Calculated properties

PBEsol gives SiGe2N4 (#11) a shortest bond length from N to its first coordination sphere of 1.730 Å and a longest N–neighbour distance in the first coordination sphere of 1.856 Å.
r2SCAN gives NbTi5C2N2 (#5) a shortest bond length from N to its first coordination sphere of 2.089 Å and a longest N–neighbour distance in the first coordination sphere of 2.147 Å.
PBE+D3(BJ) predicts that InAlNSb (#6) has a shortest bond length from N to its first coordination sphere of 1.872 Å and a longest N–neighbour distance in the first coordination sphere of 1.936 Å.
r2SCAN gives In3AlN4 (#8) a shortest bond length from N to its first coordination sphere of 1.909 Å and a longest N–neighbour distance in the first coordination sphere of 2.223 Å.
r2SCAN predicts that Si5GeN8 (#9) has a shortest bond length from N to its first coordination sphere of 1.715 Å and a longest N–neighbour distance in the first coordination sphere of 1.842 Å.
PBE predicts that GeSn2N4 (P21/m) has a shortest bond length from N to its first coordination sphere of 1.847 Å and a longest N–neighbour distance in the first coordination sphere of 2.077 Å.
PBEsol gives TiMoN2 (#12) a shortest bond length from N to its first coordination sphere of 2.115 Å and a longest N–neighbour distance in the first coordination sphere of 2.169 Å.
PBE predicts that GaAlN2 (Cm) has a shortest bond length from N to its first coordination sphere of 1.898 Å and a longest N–neighbour distance in the first coordination sphere of 1.975 Å.
r2SCAN gives TiMo3N4 (#10) a shortest bond length from N to its first coordination sphere of 2.135 Å and a longest N–neighbour distance in the first coordination sphere of 2.196 Å.
PBE predicts that Ga4Al4N7As (#6) has a shortest bond length from N to its first coordination sphere of 1.865 Å and a longest N–neighbour distance in the first coordination sphere of 2.030 Å.
PBEsol gives Ga2NP (#6) a shortest bond length from N to its first coordination sphere of 1.947 Å and a longest N–neighbour distance in the first coordination sphere of 2.164 Å.
PBE gives Ga5AlN6 (Cm) a shortest bond length from N to its first coordination sphere of 1.905 Å and a longest N–neighbour distance in the first coordination sphere of 1.990 Å.